r²SCAN+rVV10 predicts that P-3m1 Sc2C(0001) grown on P-3m1 Tm2O2S(0001) (remark: this method failed a lab check: work of separation) has an ideal work of separation of 0.988 J m⁻².
r²SCAN+rVV10 gives I-42d AgInS2(101) grown on I4_1/amd HfSiO4(100) an ideal work of separation of 0.529 J m⁻², a d_min (film–substrate) of 2.22 angstrom and an interface dipole potential of 0.348 eV.
r²SCAN+rVV10 with HSE06 band edges gives the Pm-3m ScPt3(100)/Fm-3m CaS(100) interface (remark: this method failed a lab check: a barrier's change between two metals on one substrate) an Ec − EF at the interface of 1.36 eV and an EF − Ev at the interface of 2.04 eV.
r²SCAN with HSE06 band edges predicts that a Hf3Al/Al2O3 stack (remark: a learned potential made the glass; doubtful) has an EF − Ev at the interface of 4.72 eV.
HSE06 with r²SCAN's spin-orbit shift predicts that Sb2Te3/InSe bilayer has a calculated band gap Eg of InSe of 2.39 eV and a calculated band gap Eg of Sb2Te3 of 0.718 eV.
r²SCAN+rVV10 with HSE06 band edges predicts that the Pnnm FeP2(101)/Fd-3m Ge(100) heterointerface has a valence band offset ΔEv (positive if lower in Ge) of -1.16 eV and a conduction band offset ΔEc (positive if lower in Ge) of -0.219 eV.
r²SCAN+rVV10 with HSE06 band edges gives the Pmn2_1 Ag3PSe4(110)/P2_1/m TiS3(101) heterointerface a valence band offset ΔEv (positive if lower in TiS3) of -0.0251 eV and a conduction band offset ΔEc (positive if lower in TiS3) of 0.216 eV.
r²SCAN+rVV10 with HSE06 band edges gives Pm-3m ErMg(110) on I222 Ag2BaSnS4(100) (remark: this method failed a lab check: a barrier's change between two metals on one substrate; 4f levels left out) an Ec − EF at the interface of 0.485 eV and an EF − Ev at the interface of 0.836 eV.
r²SCAN+rVV10 predicts that P4_2/mnm SnO2(110) grown on I4_1/a HfGeO4(112), fit 2 has an ideal work of separation of 1.97 J m⁻², a d_min (film–substrate) of 1.95 angstrom and an interface dipole potential of 0.904 eV.
r2SCAN gives ScZr6N8 (Fm-3m) a theoretical density of 6.25 g/cc, an energy relative to the most stable decomposition products of 28 meV/atom, a cohesive energy of the solid of 7.00 eV atom⁻¹ and a Fermi-level density of states of 0.16 per eV per atom.
r²SCAN+rVV10 with HSE06 band edges predicts that the P6_3/mmc Mg(10-10)/I-42m Cu2ZnGeS4(103) interface, fit 3 (remark: this method failed a lab check: a barrier's change between two metals on one substrate) has an Ec − EF at the interface of 0.383 eV and an EF − Ev at the interface of 1.28 eV.
r²SCAN+rVV10 with HSE06 band edges predicts that the I4/m Ti4O5(001)/Pm-3m CsPbF3(100) interface (remark: this method failed a lab check: a barrier's change between two metals on one substrate) has an Ec − EF at the interface of -0.353 eV and an EF − Ev at the interface of 3.11 eV.
r²SCAN+rVV10 predicts that I4/mcm Ta2Ni(211) grown on I4/mcm Ta2Si(211), fit 3 has an ideal work of separation of 6.17 J m⁻², a d_min (film–substrate) of 2.43 angstrom and a Φ(Ta2Ni) − Φ(Ta2Si) of 0.117 eV.
r²SCAN+rVV10 with HSE06 band edges predicts that the Fm-3m NbN(100)/Ia-3 Mg3P2(100) interface (remark: this method failed a lab check: a barrier's change between two metals on one substrate) has an Ec − EF at the interface of 0.629 eV and an EF − Ev at the interface of 1.60 eV.
r²SCAN+rVV10 gives Fm-3m Pt(111) grown on Fm-3m Rh(111), fit 2 an ideal work of separation of 4.08 J m⁻², a d_min (film–substrate) of 2.56 angstrom and a Φ(Pt) − Φ(Rh) of 0.542 eV.
r²SCAN+rVV10 with HSE06 band edges predicts that the I4/mmm Ca4As2O(001)/Fd-3m Si(110) heterointerface, fit 3 has a valence band offset ΔEv (positive if lower in Si) of -1.22 eV and a conduction band offset ΔEc (positive if lower in Si) of -0.475 eV.
r²SCAN+rVV10 with HSE06 band edges predicts that the R-3m PtCoO2(11-20)/R-3m NaScO2(10-14) interface, fit 4 (remark: this method failed a lab check: a barrier's change between two metals on one substrate) has an Ec − EF at the interface of 2.79 eV and an EF − Ev at the interface of 3.00 eV.
r²SCAN+rVV10 with HSE06 band edges predicts that Pm-3m YbHg(100) on I-42m Cu2ZnGeS4(001) (remark: this method failed a lab check: a barrier's change between two metals on one substrate) has an Ec − EF at the interface of 0.0999 eV and an EF − Ev at the interface of 1.56 eV.
HSE06 + SOC gives the interface of InAs0.875Sb0.125 with InAs0.1875P0.5Sb0.3125 (substrate: InAs0.875Sb0.125(001)) a conduction band offset ΔEc (positive if lower in InAs0.875Sb0.125) of 0.332 eV, a valence band offset ΔEv (positive if lower in InAs0.1875P0.5Sb0.3125) of 0.0257 eV, a calculated band gap Eg of InAs0.875Sb0.125 of 0.130 eV and a calculated band gap Eg of InAs0.1875P0.5Sb0.3125 of 0.488 eV.
r²SCAN+rVV10 gives Fm-3m Au(110) grown on Cmcm BaCu4S3(011), fit 2 a d_min (film–substrate) of 2.46 angstrom and an interface dipole potential of 0.588 eV.
r²SCAN+rVV10 gives Ba(110) on an Al-terminated LiAlO2(101) substrate an interfacial distance of 1.38 angstrom.
r²SCAN+rVV10 with HSE06 band edges gives the Fm-3m Pt(100)/I4_1/amd In2S3(001) interface (remark: this method failed a lab check: a barrier's change between two metals on one substrate) an Ec − EF at the interface of -0.0487 eV and an EF − Ev at the interface of 1.98 eV.
r²SCAN+rVV10 gives Pmmn CuTe(001) grown on Pnna GeAsSe(001) a d_min (film–substrate) of 3.71 angstrom and an interface dipole potential of -0.130 eV.
r²SCAN+rVV10 with HSE06 band edges predicts that the R-3m La2GeI2(0001)/F-43m GaAs(111)B heterointerface has a valence band offset ΔEv (positive if lower in GaAs) of -0.762 eV and a conduction band offset ΔEc (positive if lower in GaAs) of -1.43 eV.
r²SCAN+rVV10 with HSE06 band edges gives the I4_1/amd Mo2N(101)/R-3m YOF(0001) interface (remark: this method failed a lab check: a barrier's change between two metals on one substrate) an Ec − EF at the interface of 1.91 eV and an EF − Ev at the interface of 4.75 eV.
r²SCAN+rVV10 with HSE06 band edges predicts that Ni(001) on a SnO2(100) substrate has an Ec − EF at the interface of -0.285 eV.
r2SCAN predicts that trigonal barium magnesium antimonide (BaMg5Sb4) (P-3m1, No. 164) has an exothermicity of the reaction with Mg(s) of 0.00 eV per Mg atom and a relative mass increase Δm/m0 for the first Mg uptake step of 0.0 %.
r²SCAN+rVV10 gives Au(001) on a PbF2(111) substrate an interfacial distance of 2.44 angstrom.
r2SCAN predicts that Zr3Nb on amorphous HfO2 (remark: a learned potential made the glass) has a workfunction of the detached gate metal of 3.46 eV and a W_sep (unrelaxed) of 3.52 J m⁻².
r²SCAN+rVV10 predicts that P6_3/mmc BaAgP(10-12) grown on P2_1/c As2Se3(010) has an ideal work of separation of 0.932 J m⁻², a d_min (film–substrate) of 2.35 angstrom and an interface dipole potential of -1.72 eV.
r²SCAN+rVV10 gives P-3m1 PtS2(0001) grown on R3m GeTe(11-20) an ideal work of separation of 0.328 J m⁻², a d_min (film–substrate) of 3.22 angstrom and an interface dipole potential of 0.395 eV.
r²SCAN+rVV10 gives P63/mmc NiAs(10-11) on Fd-3m ZnAl2S4(111), fit 2 (remark: this method failed a lab check: work of separation) an ideal work of separation of 1.56 J m⁻².